Calculated properties

| Compound | Symmetry | Theory | Remark | Energy of mixing ΔE_mix (reference states: AuCu2SbS4 and HgCu2SbS4, both in space group I-42m) [meV per atom] |
|---|---|---|---|---|
| HgAuCu4Sb2S8 | Amm2, #38 | LDA | doubtful: it includes the strain energy of another functional's geometry | 1.505 |